* tetragonal Be₁₂Au (space group I4/mmm, tetragonal), Ag_Au, 1 in 4: r²SCAN-L (remark: doubtful: it includes the strain energy of another functional's geometry) ΔE_sub 0.31 eV